Simulation summary

## Rb2LiCoCl6 (rubidium lithium cobalt chloride) (space group P-3m1), neutral chlorine vacancy (V_Cl), 30 atoms per supercell
B1WC results
net spin magnetisation per cell: 9 μB
largest on-site spin moment: 2.898 μB

## alpha-FeBiO3, substitutional hafnium impurity at the iron site (Hf_Fe), 1 in every 6 substituted
HSE results
net spin magnetisation per cell: 4 μB
largest on-site spin moment: 4.102 μB

## CuSeO4 (space group C2/c), neutral helium in an interstitial position (He_i), 36 atoms per supercell
TASK results
net spin magnetisation per cell: 6.001 μB
largest on-site spin moment: 0.673 μB

## rutile SnO2 (space group P4_2/mnm), substitutional sodium impurity at the tin site (Na_Sn), 12.5% Na doping
r²SCAN+D3(BJ) results
net spin magnetisation per cell: 3 μB
largest on-site spin moment: 0.514 μB

## Sn4Ge3Si5 (space group P3m1), substitutional arsenic impurity at the silicon site (As_Si) (site 5 of 5), 1 in every 15 substituted
GGA-PBEsol results
remark: doubtful
net spin magnetisation per cell: 0.494 μB
largest on-site spin moment: 0.031 μB

## Al4GaP2As3 (space group R3m), substitutional cadmium impurity at the gallium site (Cd_Ga), 1 in every 4 substituted
MVS results
remark: doubtful: the moment doesn't fit the electron count, so bands are partly filled on this k-mesh
net spin magnetisation per cell: 0.536 μB
largest on-site spin moment: 0.085 μB

## Al5GaP3As3 (space group Pm), neutral arsenic vacancy (V_As) (site 1 of 3), 24 atoms per supercell
GGA-PBEsol results
remark: doubtful
net spin magnetisation per cell: 0.258 μB
largest on-site spin moment: 0.019 μB

## ordered InAs0.8Sb0.2 (space group Cm), neutral indium vacancy (V_In) (next to 4 As), 30 atoms per supercell
OFR2 results
remark: doubtful: the moment doesn't fit the electron count, so bands are partly filled on this k-mesh
net spin magnetisation per cell: 0.511 μB
largest on-site spin moment: 0.079 μB

## ZnAl2O4 spinel (space group Fd-3m), Pt substituting for Al, 1 in 8
GGA-PBEsol results
net spin magnetisation per cell: 1 μB
largest on-site spin moment: 0.507 μB

## orthorhombic Ba2SiO4 (space group Pnma), substitutional antimony impurity at the silicon site (Sb_Si), 1 in every 4 substituted
MS-PBEl results
net spin magnetisation per cell: 0.999 μB
largest on-site spin moment: 0.228 μB

## K2BaThS4 (space group P2/m), Br substituting for S (next to 2 Ba, 3 K and 1 Th), 1 in 16
HSE results
remark: doubtful
net spin magnetisation per cell: 0.000 μB
largest on-site spin moment: 0.000 μB

## AgC4N3 (space group Ima2), substitutional arsenic impurity at the carbon site (As_C) (site 3 of 3), 1 in every 32 substituted
rVV10 results
remark: doubtful: the cell isn't fully relaxed
net spin magnetisation per cell: 1 μB
largest on-site spin moment: 0.274 μB

## Fr3Cu3As2 (space group R-3m), neutral As vacancy, 32-atom cell
GGA-PBEsol results
remark: doubtful: the moment doesn't fit the electron count, so bands are partly filled on this k-mesh
net spin magnetisation per cell: 0.751 μB
largest on-site spin moment: 0.038 μB

## beta-CuCNS (space group P6_3mc), substitutional rhodium impurity at the copper site (Rh_Cu), 25% Rh doping
HSE results
remark: doubtful
net spin magnetisation per cell: 0.222 μB
largest on-site spin moment: 0.258 μB

## MgZn2O3 (space group C2221), Cu substituting for Mg, 1 in 8
r²SCAN+D3(BJ) results
net spin magnetisation per cell: 1 μB
largest on-site spin moment: 0.664 μB

## Zn2Mg2STe3 (space group Pm), neutral magnesium vacancy (V_Mg) (next to 4 Te), 32 atoms per supercell
r²SCAN+D3(BJ)-ATM results
remark: doubtful: the moment doesn't fit the electron count, so bands are partly filled on this k-mesh
net spin magnetisation per cell: 1.776 μB
largest on-site spin moment: 0.228 μB

## BaCoO3 (barium cobalt oxide) (space group R-3m), substitutional manganese impurity at the cobalt site (Mn_Co) (site 1 of 2), 1 in every 6 substituted
HSE results
net spin magnetisation per cell: 8 μB
largest on-site spin moment: 2.698 μB

## laitakarite (Bi4Se3) (space group R-3m), Cr substituting for Bi (6-fold site), 1 in 16
PBEsol+SOC results
remark: doubtful: the moment doesn't fit the electron count, so bands are partly filled on this k-mesh
net spin magnetisation per cell: 3.396 μB
largest on-site spin moment: 3.204 μB
maximum absolute site-resolved orbital moment m_orb: 0.004 μB

## FrAsTeO6 (space group P312), substitutional fluorine impurity at the oxygen site (F_O), 1 in every 18 substituted
r²SCAN+rVV10 results
remark: doubtful: the cell isn't fully relaxed
net spin magnetisation per cell: 1 μB
largest on-site spin moment: 0.182 μB

## Ca5MnSe6 (calcium manganese selenide) (space group C2/m), substitutional antimony impurity at the selenium site (Sb_Se) (site 2 of 2), 1 in every 18 substituted
r²SCAN+rVV10 results
net spin magnetisation per cell: 14 μB
largest on-site spin moment: 4.641 μB

## intermetallic Ti4AgCu3Al4 (space group Amm2), neutral aluminum-on-titanium antisite (Al_Ti) (next to 1 Ag, 5 Al, 6 Cu and 4 Ti), 36 atoms per supercell
r²SCAN+D3(BJ) results
remark: doubtful
net spin magnetisation per cell: 13.36 μB

## H2MnSeO5 (space group C2/c), neutral Mn-on-Se antisite, 36-atom cell
PBEsol+U results
remark: not the ground state
net spin magnetisation per cell: 21 μB
largest on-site spin moment: 3.583 μB

## BiSbOS2 (space group P4/nmm), substitutional phosphorus impurity at the sulfur site (P_S) (1-fold site), 12.5% P doping
LDA results
remark: doubtful
net spin magnetisation per cell: 0.206 μB
largest on-site spin moment: 0.095 μB

## ordered CdS0.6Se0.4 (space group C2), substitutional copper impurity at the cadmium site (Cu_Cd) (site 1 of 3), 1 in every 15 substituted
GGA-PBEsol results
remark: doubtful: the moment doesn't fit the electron count, so bands are partly filled on this k-mesh
net spin magnetisation per cell: 0.762 μB
largest on-site spin moment: 0.219 μB

## ZnCd7S2Se6 (space group Pm), substitutional arsenic impurity at the sulfur site (As_S) (next to 3 Cd and 1 Zn), 1 in every 4 substituted
GGA-PBEsol results
remark: doubtful
net spin magnetisation per cell: 0.335 μB
largest on-site spin moment: 0.089 μB

## Sc2IrBiO8 (scandium iridium bismuth oxide) (space group Cmmm), neutral fluorine in an interstitial position (F_i), 24 atoms per supercell
BEEF-vdW results
remark: not the ground state
net spin magnetisation per cell: 3.001 μB
largest on-site spin moment: 0.804 μB

## Hg2CdSeTe2 (space group I-4m2), substitutional vanadium impurity at the cadmium site, 1 in every 5 substituted
vdW-DF2 results
remark: doubtful: the moment doesn't fit the electron count, so bands are partly filled on this k-mesh
net spin magnetisation per cell: 2.751 μB
largest on-site spin moment: 2.161 μB

## zinc-blende GaP, substitutional vanadium impurity at the gallium site, 1 in every 27 substituted
GGA-PBEsol results
net spin magnetisation per cell: 2 μB
largest on-site spin moment: 1.583 μB

## CsSc2F7 (space group Cmmm), neutral F vacancy (site 2 of 3), 30-atom cell
r²SCAN results
net spin magnetisation per cell: 1 μB
largest on-site spin moment: 0.133 μB

## beta-cristobalite SiO2 (space group I-42d), substitutional bromine impurity at the oxygen site (Br_O), 1 in every 16 substituted
r²SCAN results
net spin magnetisation per cell: 1 μB
largest on-site spin moment: 0.087 μB

## CuNa5O2S (space group P4/mmm), substitutional manganese impurity at the copper site (Mn_Cu), 1 in every 4 substituted
GGA-PBEsol results
net spin magnetisation per cell: 4 μB
largest on-site spin moment: 3.730 μB

## CaSnN2 (calcium tin nitride) (space group R-3m), neutral calcium-on-tin antisite (Ca_Sn), 28 atoms per supercell
r²SCAN results
net spin magnetisation per cell: 1.925 μB
largest on-site spin moment: 0.165 μB